First-principles data

PET-OMAD-S (machine-learned potential) run on Sr2CdSn3O9 in P4/mmm, at 4.5 GPa finished: volume = 12.9 Å³/atom
DFT-r2SCAN run on ZrSiC2 in P-6m2 finished: density of electronic states g(E) within roughly 0.2 eV on either side of the Fermi level = 0.303 states/eV per atom, average Fermi velocity = 3.203 10⁵ m/s
DFT-HSE06 run on AuInSeTe in #156, at a pressure of 4 GPa finished: theoretical energy band gap = 0.00 eV
AM05 run on Ruddlesden–Popper Ba3Sn2O7 finished: average electron effective mass = 0.34 m0
DFT-PBEsol run on Si8C7Ge in Pm, +0.75% uniaxial strain along [010] finished: longest Ge–X distance (X = first-shell neighbor) = 2.240 Å, average lateral strain = -0.131 %
DFT-PBEsol run on indium monotelluride-II, at a pressure of 2 GPa finished: density of electronic states g(E) within roughly 0.2 eV on either side of the Fermi level = 0.426 states/eV per atom, average Fermi velocity = 10.84 10⁵ m/s
DFT-r2SCAN run on MoRu in R-3m (remark: doubtful: it includes the strain energy of another functional's geometry) finished: relative energy vs. the Amm2 polymorph = -34.24 meV per atom
DFT-PBE run on TiSiO4 in I-4 (remark: doubtful) finished: directionally averaged hole effective mass (harmonic mean) = 1.550 m0
DFT-PBE run on LaFeSc2O6 in I-42m (remark: not the ground state; doubtful: it includes the strain energy of another functional's geometry) finished: ΔHf = -2.66 eV/atom
DFT (LDA) run on Al2Ti in #71 finished: density of electronic states g(E) within roughly 0.2 eV on either side of the Fermi level = 0.993 states/eV per atom, average Fermi velocity = 3.147 10⁵ m/s
r2SCAN+D3(BJ) run on In2SbAsSeTe5 in #6 (remark: doubtful) finished: density of electronic states g(E) within roughly 0.2 eV on either side of the Fermi level = 0.198 states/eV per atom
HSE06@PBE run on HfZrS4, nanosheet finished: CBM depth below vacuum = 4.85 eV